DFT results

Crystal & System & Theory & Remark & Result \\
\hline
SnCl$_2$ + SiH$_4$ → Sn(SiH$_3$)Cl + HCl (silylation, gas phase) & - & transition-state theory with Eckart tunneling on ωB97M-V//ωB97X-D3(BJ) & not checked against measurements & log₁₀ of the rate coefficient in cm³ molecule⁻¹ s⁻¹ at 100 °C in the high-pressure limit -33.1; log₁₀ of the rate coefficient in cm³ molecule⁻¹ s⁻¹ at 200 °C in the high-pressure limit -28.7; log₁₀ of the rate coefficient in cm³ molecule⁻¹ s⁻¹ at 300 °C in the high-pressure limit -25.8; log₁₀ of the rate coefficient in cm³ molecule⁻¹ s⁻¹ at 400 °C in the high-pressure limit -23.8 \\
gaseous HfF4(OH2) & name: aquatetrafluorohafnium & r2SCAN-D4//ωB97X-D3(BJ) & not checked against measurements & vertical ionisation energy (VIE) 12.56 eV; vertical electron affinity 0.20 eV; AEA (anion consists of loosely bound fragments) 0.17 eV; VDE of the anion (dissociated into weakly bound fragments) 2.73 eV \\